Compound; Symmetry; Theory; Remark; Photon energy hν at the 1 per micron onset of direct absorption [eV]; Calculated onset energy in excess of the band gap Eg [eV]; Photon energy hν at the 10 per micron onset of direct absorption [eV]; α_direct at λ = 589 nm [per μm]; Photovoltaic efficiency limit of a 0.5 μm film from direct optical transitions [%]
LiMgF3 (lithium magnesium fluoride); R3c; r2SCAN shifted to the HSE06 gap; -; 10.15; 0.03; 10.51; 0.00; 0.0
HInO5PRb; P43212; r2SCAN shifted to the HSE06 gap; -; 6.21; 0.79; 6.97; 0.00; 0.0
CeCdCl6 (cerium cadmium chloride); C2/m; r2SCAN+rVV10 shifted to the HSE06 gap; -; 3.01; 0.17; 3.11; 0.00; 4.4
CeCd2MnO6; P21/c; r2SCAN+U shifted to the HSE06 gap; -; 3.55; 0.22; 3.79; 0.00; 1.2
HgNiGe2O6; C2/c; r2SCAN+U shifted to the HSE06 gap; -; 3.62; 0.75; 4.50; 0.00; 1.2
Cm(NO3)(OH)2; P21; r2SCAN+rVV10 shifted to the HSE06 gap; -; 5.00; 0.08; 5.42; 0.00; 0.0
O5SiSrTi; C2/c; r2SCAN shifted to the HSE06 gap; -; 4.67; 0.15; 4.78; 0.00; 0.0
Rb2Li3GaO4 (rubidium lithium gallium oxide); Ibam; r2SCAN shifted to the HSE06 gap; -; 5.48; 0.16; 6.00; 0.00; 0.0
La5N9Si3; Cmce; r2SCAN shifted to the HSE06 gap; -; 3.18; 0.26; 3.58; 0.00; 3.0
C12H26Cl2N2O4Pd; P-1; r2SCAN+rVV10 shifted to the HSE06 gap; -; 4.65; 0.66; 5.56; 0.00; 0.0
CaLaCrSnO6; Pc; r2SCAN+U shifted to the HSE06 gap; -; 4.37; 0.46; 5.90; 0.00; 0.0
C12H28BrN; I-4; r2SCAN+rVV10 shifted to the HSE06 gap; -; 5.63; 0.10; 6.62; 0.00; 0.0
RbCdRhF6; Imma; r2SCAN shifted to the HSE06 gap; -; 3.60; 0.19; 3.92; 0.00; 0.8
CsYZnO3 (cesium yttrium zinc oxide); Cmcm; r2SCAN shifted to the HSE06 gap; -; 4.78; 0.17; 5.81; 0.00; 0.0
C22H38O6; P1; r2SCAN+rVV10 shifted to the HSE06 gap; -; 5.97; 0.70; 6.26; 0.00; 0.0
beta-NbO5P; Pnma; r2SCAN shifted to the HSE06 gap; -; 3.81; 0.05; 4.60; 0.00; 0.2
GeO8P2Pb; C2/c; r2SCAN shifted to the HSE06 gap with spin–orbit coupling; -; 5.76; 0.32; 5.91; 0.00; 0.0
Y2HfO5; P21/c; r2SCAN shifted to the HSE06 gap; -; 6.06; 0.30; 6.57; 0.00; 0.0
BiGaO3 (bismuth gallium oxide); R3c; r2SCAN shifted to the HSE06 gap with spin–orbit coupling; -; 4.03; 0.17; 4.11; 0.00; 0.0
NaLi4I5 (sodium lithium iodide); I4/mmm; r2SCAN shifted to the HSE06 gap with spin–orbit coupling; -; 4.87; 0.06; 5.51; 0.00; 0.0
CsErO12P4; P21/c; r2SCAN shifted to the HSE06 gap; 4f levels left out; 8.34; 0.67; 8.65; 0.00; 0.0
O24P6SnTi4; R-3; r2SCAN shifted to the HSE06 gap; -; 3.97; 0.02; 4.03; 0.00; 0.0
Ba2SrO3 (barium strontium oxide); Immm; r2SCAN shifted to the HSE06 gap; -; 3.83; 0.29; 4.94; 0.00; 0.3
C4H10N2O; P21/c; r2SCAN+rVV10 shifted to the HSE06 gap; -; 7.09; 0.03; 7.11; 0.00; 0.0